Calculated properties

We ran scalar-relativistic MP2 on an isolated Be⁰–Cu⁰ atom pair (lowest electronic state found, spin-unrestricted) (remark: unlike r2SCAN's) and found that its net number of unpaired electrons at 0.6 Å is 1.

When an isolated Te⁰–Ta⁰ atom pair (lowest electronic state found, spin-unrestricted) is calculated with scalar-relativistic ωB97M-V (remark: unlike r2SCAN's), the net number of unpaired electrons at 0.4 Å is 3.

We ran scalar-relativistic r2SCAN on an isolated Zn⁰–In⁰ atom pair (lowest electronic state found, spin-unrestricted) and found that its net number of unpaired electrons at 0.3 Å is 1, its net number of unpaired electrons at 0.35 Å is 1, its net number of unpaired electrons at 0.4 Å is 1, its net number of unpaired electrons at 0.45 Å is 1, its net number of unpaired electrons at 0.5 Å is 1 and its net number of unpaired electrons at 0.6 Å is 1.

When an isolated pair of neutral O and Au atoms (lowest electronic state found, spin-unrestricted) is calculated with scalar-relativistic r2SCAN, the net number of unpaired electrons at 0.5 Å is 1, the net number of unpaired electrons at 0.6 Å is 1, the net number of unpaired electrons at 0.7 Å is 1, the net number of unpaired electrons at 0.8 Å is 1, the net number of unpaired electrons at 0.9 Å is 1 and the net number of unpaired electrons at 1 Å is 1.

When an isolated Ar⁰–V⁰ atom pair (lowest electronic state found, spin-unrestricted) is calculated with scalar-relativistic PBE0 (remark: unlike r2SCAN's), the net number of unpaired electrons at 0.25 Å is 1, the net number of unpaired electrons at 1.3 Å is 3, the net number of unpaired electrons at 1.4 Å is 3 and the net number of unpaired electrons at 1.5 Å is 3.

We ran scalar-relativistic PBE0 on an isolated pair of neutral K and Te atoms (lowest electronic state found, spin-unrestricted) (remark: unlike r2SCAN's) and found that its net number of unpaired electrons at 0.25 Å is 3.

We ran scalar-relativistic ωB97M-V on an isolated Xe⁰–La⁰ atom pair (lowest electronic state found, spin-unrestricted) (remark: unlike r2SCAN's) and found that its net number of unpaired electrons at 0.9 Å is 1, its net number of unpaired electrons at 1.4 Å is 1, its net number of unpaired electrons at 1.5 Å is 3, its net number of unpaired electrons at 3 Å is 1, its net number of unpaired electrons at 3.25 Å is 1 and its net number of unpaired electrons at 3.5 Å is 1.

When an isolated K⁰–Sr⁰ atom pair (lowest electronic state found, spin-unrestricted) is calculated with scalar-relativistic r2SCAN, the net number of unpaired electrons at 2.2 Å is 1, the net number of unpaired electrons at 2.4 Å is 1, the net number of unpaired electrons at 2.6 Å is 1, the net number of unpaired electrons at 2.8 Å is 1, the net number of unpaired electrons at 3 Å is 1 and the net number of unpaired electrons at 3.25 Å is 1.

When an isolated Li⁰–Mo⁰ atom pair (lowest electronic state found, spin-unrestricted) is calculated with scalar-relativistic r2SCAN (remark: spin-contaminated, so the true ground state's may differ), the net number of unpaired electrons at 2.4 Å is 5.

We ran scalar-relativistic r2SCAN on an isolated Ne⁰–Xe⁰ atom pair (lowest electronic state found, spin-unrestricted) and found that its net number of unpaired electrons at 3 Å is 0.00 and its net number of unpaired electrons at 3.25 Å is 0.00.

When an isolated pair of neutral Ti and Kr atoms (lowest electronic state found, spin-unrestricted) is calculated with scalar-relativistic PBE0 (remark: unlike r2SCAN's), the net number of unpaired electrons at 1.2 Å is 2, the net number of unpaired electrons at 1.3 Å is 2, the net number of unpaired electrons at 1.4 Å is 2 and the net number of unpaired electrons at 2 Å is 2.

We ran scalar-relativistic r2SCAN on an isolated Cu⁰–Bi⁰ atom pair (lowest electronic state found, spin-unrestricted) and found that its net number of unpaired electrons at 1 Å is 0.00, its net number of unpaired electrons at 1.1 Å is 2, its net number of unpaired electrons at 1.2 Å is 2, its net number of unpaired electrons at 1.3 Å is 2, its net number of unpaired electrons at 1.4 Å is 2 and its net number of unpaired electrons at 1.5 Å is 2.

When an isolated pair of neutral Li and Y atoms (lowest electronic state found, spin-unrestricted) is calculated with scalar-relativistic r2SCAN, the net number of unpaired electrons at 0.35 Å is 4, the net number of unpaired electrons at 0.4 Å is 4, the net number of unpaired electrons at 0.45 Å is 2, the net number of unpaired electrons at 0.5 Å is 2, the net number of unpaired electrons at 0.6 Å is 2 and the net number of unpaired electrons at 0.7 Å is 2.

When an isolated neutral Hg–Hg atom pair (lowest electronic state found, spin-unrestricted) is calculated with scalar-relativistic r2SCAN (remark: spin-contaminated, so the true ground state's may differ), the net number of unpaired electrons at 0.5 Å is 0.00.

When an isolated As⁰–I⁰ atom pair (lowest electronic state found, spin-unrestricted) is calculated with scalar-relativistic PBE0 (remark: unlike r2SCAN's), the net number of unpaired electrons at 0.35 Å is 2, the net number of unpaired electrons at 0.4 Å is 2 and the net number of unpaired electrons at 0.45 Å is 4.

When an isolated K⁰–W⁰ atom pair (lowest electronic state found, spin-unrestricted) is calculated with scalar-relativistic PBE0 (remark: unlike r2SCAN's), the net number of unpaired electrons at 1 Å is 3.

When an isolated B⁰–Rh⁰ atom pair (lowest electronic state found, spin-unrestricted) is calculated with scalar-relativistic MP2 (remark: unlike r2SCAN's), the net number of unpaired electrons at 0.2 Å is 0.00 and the net number of unpaired electrons at 0.8 Å is 2.

When an isolated Mn⁰–Sn⁰ atom pair (lowest electronic state found, spin-unrestricted) is calculated with scalar-relativistic MP2 (remark: less sure, as one determinant describes the pair poorly; unlike r2SCAN's), the net number of unpaired electrons at 0.9 Å is 3.

When an isolated pair of neutral Cr and Mo atoms (lowest electronic state found, spin-unrestricted) is calculated with scalar-relativistic r2SCAN (remark: spin-contaminated, so the true ground state's may differ), the net number of unpaired electrons at 0.5 Å is 0.00, the net number of unpaired electrons at 1.2 Å is 0.00, the net number of unpaired electrons at 1.3 Å is 0.00, the net number of unpaired electrons at 1.4 Å is 0.00, the net number of unpaired electrons at 1.5 Å is 0.00 and the net number of unpaired electrons at 1.6 Å is 0.00.

We ran scalar-relativistic LDA on an isolated pair of neutral Ca and Mn atoms (lowest electronic state found, spin-unrestricted) (remark: unlike r2SCAN's) and found that its net number of unpaired electrons at 2.4 Å is 3.

When an isolated pair of neutral Mg and Pd atoms (lowest electronic state found, spin-unrestricted) is calculated with scalar-relativistic r2SCAN, the net number of unpaired electrons at 0.5 Å is 2, the net number of unpaired electrons at 0.6 Å is 2, the net number of unpaired electrons at 0.7 Å is 2, the net number of unpaired electrons at 0.8 Å is 2, the net number of unpaired electrons at 0.9 Å is 2 and the net number of unpaired electrons at 1 Å is 2.

We ran scalar-relativistic MP2 on an isolated pair of neutral He and Mn atoms (lowest electronic state found, spin-unrestricted) (remark: unlike r2SCAN's) and found that its net number of unpaired electrons at 0.35 Å is 3, its net number of unpaired electrons at 0.4 Å is 3 and its net number of unpaired electrons at 1.2 Å is 3.

We ran scalar-relativistic MP2 on an isolated P⁰–Mo⁰ atom pair (lowest electronic state found, spin-unrestricted) (remark: unlike r2SCAN's) and found that its net number of unpaired electrons at 1.3 Å is 1.

When an isolated Ca⁰–Sr⁰ atom pair (lowest electronic state found, spin-unrestricted) is calculated with scalar-relativistic r2SCAN, the net number of unpaired electrons at 0.6 Å is 0.00, the net number of unpaired electrons at 0.7 Å is 2, the net number of unpaired electrons at 0.8 Å is 2, the net number of unpaired electrons at 0.9 Å is 4, the net number of unpaired electrons at 1 Å is 4 and the net number of unpaired electrons at 1.1 Å is 4.

We ran scalar-relativistic CCSD(T) on an isolated Ne⁰–P⁰ atom pair (lowest electronic state found, spin-unrestricted) (remark: unlike r2SCAN's) and found that its net number of unpaired electrons at 1.8 Å is 1.

We ran scalar-relativistic CCSD(T) on an isolated pair of neutral Ar and Re atoms (lowest electronic state found, spin-unrestricted) (remark: unlike r2SCAN's) and found that its net number of unpaired electrons at 0.9 Å is 1 and its net number of unpaired electrons at 1.8 Å is 5.

We ran scalar-relativistic r2SCAN on an isolated pair of neutral Ni and Sb atoms (lowest electronic state found, spin-unrestricted) and found that its net number of unpaired electrons at 1.3 Å is 3, its net number of unpaired electrons at 1.4 Å is 3, its net number of unpaired electrons at 1.5 Å is 1, its net number of unpaired electrons at 1.6 Å is 1, its net number of unpaired electrons at 1.8 Å is 1 and its net number of unpaired electrons at 2 Å is 1.

When an isolated P⁰–Kr⁰ atom pair (lowest electronic state found, spin-unrestricted) is calculated with scalar-relativistic r2SCAN, the net number of unpaired electrons at 0.5 Å is 3, the net number of unpaired electrons at 0.6 Å is 3, the net number of unpaired electrons at 0.7 Å is 3, the net number of unpaired electrons at 0.8 Å is 3, the net number of unpaired electrons at 0.9 Å is 3 and the net number of unpaired electrons at 1 Å is 1.

We ran scalar-relativistic r2SCAN on an isolated pair of neutral W and Pb atoms (lowest electronic state found, spin-unrestricted) (remark: spin-contaminated, so the true ground state's may differ) and found that its net number of unpaired electrons at 1.5 Å is 2, its net number of unpaired electrons at 1.6 Å is 2, its net number of unpaired electrons at 2 Å is 4, its net number of unpaired electrons at 2.2 Å is 4, its net number of unpaired electrons at 2.4 Å is 4 and its net number of unpaired electrons at 2.6 Å is 4.

When an isolated Be⁰–Pb⁰ atom pair (lowest electronic state found, spin-unrestricted) is calculated with scalar-relativistic r2SCAN, the net number of unpaired electrons at 1.6 Å is 2, the net number of unpaired electrons at 1.8 Å is 2, the net number of unpaired electrons at 2 Å is 2 and the net number of unpaired electrons at 2.2 Å is 2.

We ran scalar-relativistic r2SCAN on an isolated V⁰–Sb⁰ atom pair (lowest electronic state found, spin-unrestricted) (remark: spin-contaminated, so the true ground state's may differ) and found that its net number of unpaired electrons at 0.3 Å is 2, its net number of unpaired electrons at 0.4 Å is 0.00, its net number of unpaired electrons at 2 Å is 2, its net number of unpaired electrons at 2.2 Å is 2 and its net number of unpaired electrons at 2.4 Å is 2.

We ran scalar-relativistic r2SCAN on an isolated pair of neutral Ar and Kr atoms (lowest electronic state found, spin-unrestricted) and found that its net number of unpaired electrons at 0.2 Å is 0.00, its net number of unpaired electrons at 0.25 Å is 0.00, its net number of unpaired electrons at 0.3 Å is 0.00, its net number of unpaired electrons at 0.35 Å is 0.00, its net number of unpaired electrons at 0.4 Å is 0.00 and its net number of unpaired electrons at 0.45 Å is 2.